Computed values

monoclinic CoAsO4 (C2/m) was studied in mBEEF (remark: doubtful: it includes the strain energy of another functional's geometry), where its total energy with respect to the P2/m structure equals 0.23 meV atom⁻¹.